Simulation summary

CsCl-type ITl (110) (11.9 Å film) was studied in PET-MAD-S 1.6 (machine-learned potential), where its γ_surf equals 0.14 J m-2.

Within MS2, Mo2Nb (10-10) [P-3m1] (13.1 Å film) (remark: doubtful: the cells may differ in a second way, such as a distortion that only some of them made, so their differences needn't come from the stated change) is found to have a workfunction of 4.31 eV.

Within PET-OMat-S (machine-learned potential), the (001) surface of Pd [Fm-3m] (9.8 Å film) is found to have a γ_surf of 1.48 J m-2. In the lab, Pd (fcc, Fm-3m) shows a mean surface energy of 2.1 J/m².

Hf3SnZr2 [Pmm2] was studied in vdW-DF-cx, where its DOS within ~0.4 eV of E_F equals 0.931 states/eV per atom.

The (11-20) surface of SrLa [P-6m2] (3.9 Å film) was studied in DFT-PBE, where its DOS within ~0.2 eV of E_F equals 2.274 states/eV per atom.

Within HSE06@PBE, CdS3Zn2 (100) [I-4m2] (3.9 Å film) is found to have an ionisation energy of 6.72 eV.

Within DFT-PBEsol, LaNbO8Si2 (100) [I-4m2] (3.4 Å film) is found to have an ionisation energy of 6.74 eV.

A 2D slab of In2SSe [R3m] (3 layers) was studied in HSE06@PBE, where its computed VBM–CBM gap equals 1.53 eV.

C2SeTe3Ti4 [Amm2] was studied in optB88-vdW, where its ΔE_f equals -0.64 eV per atom.

Within DFT-PBEsol, Sb at the Si position (Sb(Si)) in Al2GeO7Si [Cm] (1 in 4) is found to have a computed largest energy gap near the Fermi level of 1.609 eV and a computed highest occupied to lowest unoccupied eigenvalue gap of 0.495 eV.

Within DFT-PBE, diamond cubic Si (111) [Fd-3m] (12.6 Å film, hydrogen-capped) is found to have an ionisation energy of 4.82 eV.

A neutral vacancy on the O sublattice (V(O)) (site 1 of 2) in GeMg2O6Si [R3] (40-atom cell, from the pure elements) was studied in SevenNet-l3i5 (machine-learned potential), where its ΔE_f equals 4.95 eV.

Within MACE-MPA-0 (machine-learned potential), Br4ClI3In4Tl4 [I4mm] (remark: doubtful: the cell and its end members may not have kept one structure) is found to have a mixing enthalpy with respect to P4mm TlInClBr and P4mm TlInIBr of 5.474 meV atom⁻¹.

Within DFT-PBEsol, Ge2Si4W3 (001) [C2/m] (4.5 Å film) is found to have a computed VBM–CBM gap of 0.00 eV.

GeSiW [I4mm] was studied in DFT-PBE, where its elastic stiffness constant C13 equals 93.78 GPa, its elastic stiffness constant C33 equals 418.1 GPa and its elastic stiffness constant C44 equals 164.7 GPa.

The (11-20) surface of InAlS3 [R3c] (12.7 Å film) was studied in DFT-PBE, where its mean distance to the closest neighbouring atom equals 2.377 Å, its geometric slab thickness excluding atomic radii equals 12.47 Å and its shortest interatomic contact equals 2.233 Å.

Within DFT-HSE06, a 2D slab of Br2CdCl2Mn is found to have an electron affinity (EA) of 3.49 eV.

Within PBE0, ferroelectric LiTaO3 [R3c] is found to have a computed largest energy gap near the Fermi level of 5.950 eV and a computed highest occupied to lowest unoccupied eigenvalue gap of 5.950 eV. Experiment gives it a band gap of 4.7 eV.

Vanadium at the Si position (site 2 of 2) in HfO8Si2Zr [Cm] (25% V) was studied in vdW-DF-C09, where its cell spin magnetic moment equals 1 μB and its max. atomic spin moment m_s equals 0.920 μB.

Within DFT (LDA), rock-salt InN (remark: doubtful: it includes the strain energy of another functional's geometry) is found to have a ΔE_f of -0.03 eV per atom. Experimentally, InN (wurtzite, P63mc) has a formation enthalpy of -4.6 kcal/mol (298 K).

Within optB88-vdW, Cu2WS4 [P-42m] is found to have a ΔE_f of -0.54 eV per atom.

ClCsIRb (11-20) [R3m] (5.1 Å film) was studied in DFT-PBE, where its mean distance to the closest neighbouring atom equals 3.288 Å, its geometric slab thickness excluding atomic radii equals 3.051 Å and its shortest interatomic contact equals 3.139 Å.

Within DFT-PBE, B2 RuTi is found to have a lattice parameter a of 3.081 Å. In the lab, it shows a = 3.06 Å (CsCl type).

Within r²SCAN+rVV10, the (10-10) surface of Ba4HgCdSn2 [R-3m] (6.9 Å film) is found to have a γ_surf of 0.65 J m-2.